DFT results

| Formula | Symmetry | Case | Method | Remark | Result |
|---|---|---|---|---|---|
| orthorhombic InB$_2$As$_3$ | Imm2 | - | DFT (PBEsol) | doubtful: it relaxed to a cell whose proportions differ from the given one's by over 8% | elastic Debye temperature θ$_D$ 420.0 K |
| tetragonal Sr$_2$CuSb | I4/mmm | - | hybrid DFT (HSE06) | - | theoretical VBM–CBM gap 0.48 eV |
| monoclinic BaV$_3$O$_8$ | P2$_1$/m | Mn$_\text{V}$ center (site 1 of 3), on 1 of 12 sublattice sites | hybrid DFT (HSE06) | doubtful: the cell's symmetry or starting geometry may have kept it from a lower structure | theoretical HOMO-LUMO energy gap ΔE$_{HL}$ 0.542 eV |
| monoclinic Na$_3$Mn$_2$SbO$_6$ | C2/m | neutral V$_\text{Sb}$ center, supercell size: 48 atoms | DFT (r2SCAN) | - | theoretical largest energy gap near the Fermi level 0.696 eV; theoretical HOMO-LUMO energy gap ΔE$_{HL}$ 0.696 eV |
| (110) tetragonal YbAu$_2$ surface | I4/mmm | 5.2 Å slab | r²SCAN+D4 | - | work function 3.32 eV |
| monoclinic In$_2$SnBi$_2$ | C2/m | Al$_\text{Sn}$ center, 25% Al-doped | PBEsol+D3(BJ) | doubtful | N(E) within ~0.4 eV of E$_F$ 0.469 states/eV per atom |
| InSiTe$_3$ | - | 2D sheet | HSEsol | - | harmonic mean of the directional hole effective masses 0.326 m0 |
| cubic Mg$_7$Au | Fm$\bar{3}$m | - | DFT (r2SCAN) | doubtful | N(E) within ~0.4 eV of E$_F$ 0.455 states/eV per atom |
| tetragonal Sc$_4$CoCu$_3$ | P4/mmm | Zn$_\text{Cu}$ center (site 1 of 2), on 1 of 12 sublattice sites | DFT (r2SCAN) | - | N(E) within ~0.4 eV of E$_F$ 0.651 states/eV per atom; spin polarisation of the electronic states near the Fermi level 2.65 %; max. atomic spin moment m$_s$ 1.316 μ_B |
| rhombohedral La$_3$Y$_3$ScSe$_8$ | R$\bar{3}$m | neutral V$_\text{Se}$ center (5-fold site), supercell size: 30 atoms | DFT (r2SCAN) | - | N(E) within ~0.4 eV of E$_F$ 0.506 states/eV per atom |
| (001) orthorhombic TaNiB surface | Cmcm | 6.1 Å slab | SG4 | - | work function 4.32 eV |
| monoclinic Ba$_2$CaTaO$_6$ | C2/m | - | SevenNet-l3i5 (machine-learned potential) | - | Hill shear modulus 39.48 GPa; isotropic Young's modulus in the Voigt–Reuss–Hill (VRH) scheme 105.4 GPa; Hill-averaged Poisson ratio 0.334; polycrystalline P-wave velocity 5.057 km s⁻¹; isotropic aggregate V$_S$ 2.523 km s⁻¹; elastic Debye temperature θ$_D$ 335.6 K |
| monoclinic In$_2$GaAlNP$_3$ | Cm | - | DFT (r2SCAN) | - | mixing enthalpy with respect to R3m Ga$_3$AlNP$_3$ and R3m In$_3$AlNP$_3$ -48.03 meV atom⁻¹ |
| TiN | - | Gd$_\text{Ti}$ center, on 1 of 16 sublattice sites | DFT (PBEsol) | - | N(E) within ~0.4 eV of E$_F$ 0.389 states/eV per atom; spin polarisation of the electronic states near the Fermi level -0.54 %; net spin magnetization integrated over the cell 6.811 μ_B; max. atomic spin moment m$_s$ 6.602 μ_B |
| (100) tetragonal MnFeCoNi surface | I$\bar{4}$m2 | 5.2 Å slab | HSEsol | - | theoretical VBM–CBM gap 0.00 eV |
| CoAuIn | P3m1 | - | MACE-MPA-0 (machine-learned potential) | - | frequency of the lowest Γ-point optical mode (negative values denote imaginary frequencies) 64.08 1/cm |
| trigonal CsKSeF$_6$ | P312 | neutral Cs$_\text{i}$ center, pure-element reservoirs, 27-atom supercell | DFT (PBEsol) | - | formation energy E$_f$ -0.19 eV |
| CaBi2O4 | C2/m | (001) surface, 12.2 Å film | WC | - | theoretical VBM–CBM gap 2.09 eV |
| orthorhombic ordered Ta$_{0.1875}$Nb$_{0.8125}$ | Amm2 | W$_\text{Ta}$ center (next to 6 Nb and 2 Ta), on 1 of 6 sublattice sites | DFT (r2SCAN) | - | unit cell dimension a 6.596 Å; b-axis length 9.331 Å; lattice parameter c 9.327 Å; average nearest-neighbor distance at the 8-coordinate dopant site 2.811 Å; relative change in volume per atom -0.487 % |
| monoclinic Hf$_2$ZrSe$_4$Te$_2$ | Cm | 2D sheet, 2-layer slab | rev-vdW-DF2 | - | theoretical VBM–CBM gap 0.00 eV |
| (10$\bar{1}$1) rhombohedral Ti$_7$Co$_6$ surface | R$\bar{3}$m | 12.5 Å slab | DFT (PBEsol) | - | N(E) within ~0.2 eV of E$_F$ 1.251 states/eV per atom |
| (11$\bar{2}$0) hexagonal YAuSi surface | P$\bar{6}$m2 | 4.3 Å slab | SevenNet-0 (machine-learned potential) | - | E$_{surf}$ 1.16 J m-2 |
| InAl4P3Sb2 | R3m | Ga substituting for In, 1 in 4 | hybrid DFT (HSE06) | - | substitution energy -0.18 eV |
| (110) tetragonal HfTaC$_2$ surface | P4/nmm | 11.3 Å slab | r²SCAN+SOC | doubtful | N(E) within ~0.2 eV of E$_F$ 0.254 states/eV per atom |